r2SCAN ΔSCF on r2SCAN+rVV10 geometries run on clean m-HfO2(-111), surface Hf atom (bonded to 6 O, and to F of the adsorbate; 1.1 Å below the adsorbate-free surface's top heavy atom) beside intact adsorbed ClF3, coverage 0.76 per nm² (remark: its lab check passed, but had no case like this; at best metastable, as a reacted form is lower; less sure for a transition metal in a compound) finished: core-level Hf 4f7/2 binding-energy shift (relative to the substrate's own line) = 0.28 eV, initial-state part of the Hf 4f7/2 shift (relative to the substrate's own line) = 0.16 eV, final-state (screening) part of the Hf 4f7/2 shift (relative to the substrate's own line) = 0.12 eV
PBEsol ΔSCF on r2SCAN+rVV10 geometries run on bare Si(111), with adatoms and rest atoms (2×2), Hf atom (bonded to 4 Cl, and to Si of the surface) of intact adsorbed HfCl4, coverage 0.65 per nm² (remark: not checked against measurements; the real surface's full reconstruction is left out; partly dissociated, with a bond stretched by over 18%; at best metastable, as a reacted form is lower; less sure, as electrons probably drifted into a level that the hole pulls down; less sure for a transition metal in a compound) finished: core-level Hf 4f7/2 binding-energy shift (relative to Hf bonded to 4 Cl in gaseous HfCl4) = -2.53 eV
r2SCAN ΔSCF on r2SCAN+rVV10 geometries run on bare (0001)-oriented slab of hexagonal La2O3, Hf atom (bonded to 4 N, and to O of the surface) of intact adsorbed Hf(NMe2)4, coverage 0.83 per nm² (remark: not checked against measurements; a little less sure, as it converged slowly; less sure for a transition metal in a compound) finished: core-level Hf 4f7/2 binding-energy shift (relative to Hf bonded to 4 N in gaseous Hf(NMe2)4) = -0.30 eV, final-state (screening) part of the Hf 4f7/2 shift (relative to Hf bonded to 4 N in gaseous Hf(NMe2)4) = -1.00 eV
r2SCAN ΔSCF on r2SCAN+rVV10 geometries run on AlN(0001) with 75% OH and 25% H2O on the top-layer Al sites, Hf atom (in C8H26HfN4; bonded to 4 N, and to O of the surface) of reacted Hf(NMe2)4 (turned into C8H26HfN4 (with H2 from the slab, on O)), coverage 1.00 per nm² (remark: not checked against measurements; the slab has an unscreened polarization field; the surface is metastable, as it has a lower form; other products may be lower; less sure for a transition metal in a compound) finished: core-level Hf 4f7/2 binding-energy shift (relative to Hf bonded to 4 N in gaseous Hf(NMe2)4) = 1.79 eV, initial-state part of the Hf 4f7/2 shift (relative to Hf bonded to 4 N in gaseous Hf(NMe2)4) = 2.69 eV, final-state (screening) part of the Hf 4f7/2 shift (relative to Hf bonded to 4 N in gaseous Hf(NMe2)4) = -0.90 eV
HSE06 ΔSCF on r2SCAN+rVV10 geometries run on amorphous InGaZnO4 with 6.9 OH per nm², Hf atom (in C6H17HfN2O; bonded to O and 2 N, and to 3 O of the surface) of the adsorbed product of the step O-Hf(NEtMe)3* + H2O → O-Hf(NEtMe)2(OH)* + HNEtMe (earlier: Hf(NEtMe)4 binds at O-H and loses NEtMe as HNEtMe), coverage 0.86 per nm² (remark: not checked against measurements; one small patch, and a learned potential made the glass; the surface is metastable, as it has a lower form; the product may have lower forms; less sure for a transition metal in a compound) finished: core-level Hf 4f7/2 binding-energy shift (relative to Hf bonded to 4 N in gaseous Hf(NEtMe)4) = 0.28 eV
HSE06 ΔSCF on r2SCAN+rVV10 geometries run on α-cristobalite SiO2(101) with 4.9 single silanols per nm², Hf atom (in a molecule with no bond to the surface; bonded to 12 C) of intact adsorbed HfCp2Me2, coverage 0.61 per nm² (remark: not checked against measurements; less sure for a transition metal in a compound) finished: core-level Hf 4f7/2 binding-energy shift (relative to Hf bonded to 12 C in gaseous HfCp2Me2) = -0.23 eV
HSE06 ΔSCF on r2SCAN+rVV10 geometries run on hydroxylated (001) surface of anatase TiO2 with 4.7 terminal OH groups per nm², Hf atom (bonded to 4 I, and to 2 O of the surface) of intact adsorbed HfI4, coverage 0.78 per nm² (remark: not checked against measurements; the real surface's full reconstruction is left out; less sure for a transition metal in a compound) finished: core-level Hf 4f7/2 binding-energy shift (relative to Hf bonded to 4 I in gaseous HfI4) = -0.87 eV
RPBE ΔSCF on r2SCAN+rVV10 geometries run on pristine ruthenium (0001) substrate, Hf atom (bonded to H and 8 C, and to 4 Ru of the surface) of intact adsorbed HfCp2Me2, coverage 0.99 per nm² (remark: not checked against measurements; partly dissociated, with a bond stretched by over 18%; less sure for a transition metal in a compound) finished: core-level Hf 4f7/2 binding-energy shift (relative to Hf bonded to 12 C in gaseous HfCp2Me2, after adding the adsorbate-free surface's work function) = -0.64 eV
r2SCAN ΔSCF on r2SCAN+rVV10 geometries run on β-Si3N4(0001) with 6.0 NH2 and 6.0 NH per nm², Hf atom (in a molecule with no bond to the surface; bonded to O and 11 C) of intact adsorbed Hf(MeCp)2Me(OMe), coverage 0.67 per nm² (remark: not checked against measurements; less sure for a transition metal in a compound) finished: core-level Hf 4f7/2 binding-energy shift (relative to Hf bonded to O and 11 C in gaseous Hf(MeCp)2Me(OMe)) = -0.96 eV, initial-state part of the Hf 4f7/2 shift (relative to Hf bonded to O and 11 C in gaseous Hf(MeCp)2Me(OMe)) = -0.26 eV, final-state (screening) part of the Hf 4f7/2 shift (relative to Hf bonded to O and 11 C in gaseous Hf(MeCp)2Me(OMe)) = -0.70 eV